DFT results

AlCoLiNb (No. 216)
functional: r2SCAN + spin-orbit coupling
magnitude of the valence-band spin splitting: 71 meV
SOC-induced conduction-band spin splitting: 0.00 meV

hexagonal elpasolite AlCs₂F₆Na (No. 166)
functional: r2SCAN + spin-orbit coupling
magnitude of the valence-band spin splitting: 0.00 meV
valence-band linear Rashba/Dresselhaus spin-splitting coefficient: 0.00 eV Å
SOC-induced conduction-band spin splitting: 0.00 meV
spin-splitting strength α in the conduction band: 0.00 eV Å